{"formula": "LaCu₁₀In", "sg": "No. 47", "case": "neutral Cu-site vacancy (site 2 of 5), cell size N_atoms = 24", "xc": "r2SCAN", "mean outward NN displacement Δr around the defect [Å]": 0.014, "largest displacement of a host atom [Å]": 0.034}
{"formula": "NbWGeSi₃", "sg": "No. 99", "case": "neutral Ge-site vacancy, cell size N_atoms = 24", "xc": "r2SCAN", "mean outward NN displacement Δr around the defect [Å]": -0.017, "largest displacement of a host atom [Å]": 0.047}
{"formula": "Ge₈SSe₃Te₄", "sg": "No. 6", "case": "neutral Te-site vacancy (site 1 of 4), cell size N_atoms = 32", "xc": "r2SCAN+rVV10", "mean outward NN displacement Δr around the defect [Å]": -0.274, "largest displacement of a host atom [Å]": 0.798}
{"formula": "W₃MoS₃Te₅", "sg": "No. 1", "case": "neutral Te-site vacancy (site 1 of 5), cell size N_atoms = 24", "xc": "r2SCAN+rVV10", "mean outward NN displacement Δr around the defect [Å]": -0.075, "largest displacement of a host atom [Å]": 0.124}
{"formula": "TaW4Mo", "sg": "P-3m1", "case": "neutral Ta-on-W antisite (next to 3 Mo and 5 W), 36-atom cell", "xc": "r2SCAN", "mean outward NN displacement Δr around the defect [Å]": 0.019, "largest displacement of a host atom [Å]": 0.025}
{"formula": "Zr₃In", "sg": "No. 139", "case": "neutral Zr-site vacancy (site 1 of 2), cell size N_atoms = 36", "xc": "r2SCAN", "mean outward NN displacement Δr around the defect [Å]": -0.017, "largest displacement of a host atom [Å]": 0.041}
{"formula": "Ir5In3", "sg": "Cmmm", "case": "neutral Ir vacancy (site 2 of 3), 32-atom cell", "xc": "r2SCAN", "mean outward NN displacement Δr around the defect [Å]": -0.009, "largest displacement of a host atom [Å]": 0.095}
{"formula": "SnGeS2Se2", "sg": "P3m1", "case": "neutral Se-on-S antisite (next to 3 Ge), 24-atom cell", "xc": "r2SCAN+D3(BJ)", "mean outward NN displacement Δr around the defect [Å]": 0.025, "largest displacement of a host atom [Å]": 0.032}
{"formula": "TiGaAl", "sg": "No. 141", "case": "neutral antisite Ti on the Ga sublattice, cell size N_atoms = 24", "xc": "r2SCAN", "mean outward NN displacement Δr around the defect [Å]": 0.001, "largest displacement of a host atom [Å]": 0.094}
{"formula": "Ca₅VO₆", "sg": "No. 12", "case": "neutral Ca-site vacancy (site 1 of 3), cell size N_atoms = 36", "xc": "r2SCAN", "remark": "not the ground state", "mean outward NN displacement Δr around the defect [Å]": 0.199, "largest displacement of a host atom [Å]": 0.302}
{"formula": "Ag₃AsSe₄", "sg": "No. 215", "case": "neutral antisite Ag on the Se sublattice, cell size N_atoms = 32", "xc": "r2SCAN", "mean outward NN displacement Δr around the defect [Å]": 0.260, "largest displacement of a host atom [Å]": 0.409}
{"formula": "MnPtCu₂", "sg": "No. 123", "case": "neutral antisite Mn on the Pt sublattice, cell size N_atoms = 32", "xc": "PBEsol", "mean outward NN displacement Δr around the defect [Å]": -0.013, "largest displacement of a host atom [Å]": 0.033}
{"formula": "Cs2AuMnBr6", "sg": "I4/mmm", "case": "neutral Au-on-Cs antisite, 30-atom cell", "xc": "r2SCAN", "mean outward NN displacement Δr around the defect [Å]": -0.109, "largest displacement of a host atom [Å]": 0.260}
{"formula": "W3Ge", "sg": "Pm-3n", "case": "neutral W-on-Ge antisite, 32-atom cell", "xc": "r2SCAN", "mean outward NN displacement Δr around the defect [Å]": 0.018, "largest displacement of a host atom [Å]": 0.028}
{"formula": "ZrTi5C6", "sg": "P4/mmm", "case": "neutral Zr vacancy, 48-atom cell", "xc": "r2SCAN", "mean outward NN displacement Δr around the defect [Å]": 0.023, "largest displacement of a host atom [Å]": 0.050}
{"formula": "CdHg₃ZnS₅", "sg": "No. 8", "case": "neutral antisite Hg on the S sublattice (site 1 of 5), cell size N_atoms = 30", "xc": "r2SCAN", "mean outward NN displacement Δr around the defect [Å]": 0.270, "largest displacement of a host atom [Å]": 0.482}
{"formula": "Fe₆CoGe", "sg": "No. 166", "case": "neutral antisite Ge on the Co sublattice, cell size N_atoms = 32", "xc": "r2SCAN", "mean outward NN displacement Δr around the defect [Å]": 0.054, "largest displacement of a host atom [Å]": 0.059}
{"formula": "HfZr₂N", "sg": "No. 71", "case": "neutral N-site vacancy, cell size N_atoms = 36", "xc": "r2SCAN", "mean outward NN displacement Δr around the defect [Å]": 0.005, "largest displacement of a host atom [Å]": 0.045}
{"formula": "MgZr2Pd9", "sg": "P4/mmm", "case": "neutral Zr-on-Pd antisite (site 3 of 4), 24-atom cell", "xc": "r2SCAN", "mean outward NN displacement Δr around the defect [Å]": 0.022, "largest displacement of a host atom [Å]": 0.047}
{"formula": "YbMnSb₂", "sg": "No. 129", "case": "neutral antisite Mn on the Sb sublattice (4-fold site), cell size N_atoms = 32", "xc": "PBEsol", "mean outward NN displacement Δr around the defect [Å]": -0.406, "largest displacement of a host atom [Å]": 0.506}
{"formula": "RuNiGe₄", "sg": "No. 69", "case": "neutral Ru-site vacancy, cell size N_atoms = 24", "xc": "r2SCAN", "mean outward NN displacement Δr around the defect [Å]": -0.031, "largest displacement of a host atom [Å]": 0.270}
{"formula": "Sr2MgGa3Sn4", "sg": "C222", "case": "neutral Ga vacancy (5-fold site), 30-atom cell", "xc": "r2SCAN", "mean outward NN displacement Δr around the defect [Å]": -0.217, "largest displacement of a host atom [Å]": 0.310}
{"formula": "IrPt₂CuAl₈", "sg": "No. 21", "case": "neutral Pt-site vacancy (next to 8 Al and 2 Ir), cell size N_atoms = 36", "xc": "r2SCAN", "mean outward NN displacement Δr around the defect [Å]": -0.062, "largest displacement of a host atom [Å]": 0.161}
{"formula": "ordered AlP₀.₈Sb₀.₂", "sg": "No. 82", "case": "neutral antisite Al on the Sb sublattice, cell size N_atoms = 40", "xc": "HSE06", "mean outward NN displacement Δr around the defect [Å]": -0.015, "largest displacement of a host atom [Å]": 0.128}
{"formula": "IrRh₂NiAl₄", "sg": "No. 166", "case": "neutral antisite Ni on the Ir sublattice, cell size N_atoms = 32", "xc": "r2SCAN", "mean outward NN displacement Δr around the defect [Å]": -0.031, "largest displacement of a host atom [Å]": 0.031}
{"formula": "Ge₈Si₅C₃", "sg": "No. 8", "case": "neutral antisite Ge on the C sublattice (site 1 of 3), cell size N_atoms = 48", "xc": "r2SCAN", "mean outward NN displacement Δr around the defect [Å]": 0.318, "largest displacement of a host atom [Å]": 0.318}
{"formula": "Sc₂Pd₃Sn₂", "sg": "No. 160", "case": "neutral Sc-site vacancy (11-fold site), cell size N_atoms = 28", "xc": "r2SCAN", "mean outward NN displacement Δr around the defect [Å]": -0.017, "largest displacement of a host atom [Å]": 0.130}
{"formula": "Be₂Hg₅Te₇", "sg": "No. 8", "case": "neutral Hg-site vacancy (site 4 of 5), cell size N_atoms = 42", "xc": "r2SCAN", "mean outward NN displacement Δr around the defect [Å]": -0.341, "largest displacement of a host atom [Å]": 0.360}
{"formula": "TiCoGe₂", "sg": "No. 129", "case": "neutral Ge-site vacancy (4-fold site), cell size N_atoms = 32", "xc": "r2SCAN", "mean outward NN displacement Δr around the defect [Å]": -0.142, "largest displacement of a host atom [Å]": 0.147}
{"formula": "Al₃PAsSb", "sg": "No. 156", "case": "neutral P-site vacancy (site 2 of 2), cell size N_atoms = 48", "xc": "r2SCAN", "mean outward NN displacement Δr around the defect [Å]": -0.173, "largest displacement of a host atom [Å]": 0.629}
{"formula": "YGaAl₆N₈", "sg": "No. 111", "case": "neutral N-site vacancy (next to 3 Al and 1 Y), cell size N_atoms = 32", "xc": "r2SCAN", "mean outward NN displacement Δr around the defect [Å]": -0.005, "largest displacement of a host atom [Å]": 0.237}
{"formula": "TiHf₄NbC₆", "sg": "No. 156", "case": "neutral C-site vacancy (site 4 of 6), cell size N_atoms = 48", "xc": "r2SCAN", "mean outward NN displacement Δr around the defect [Å]": 0.066, "largest displacement of a host atom [Å]": 0.085}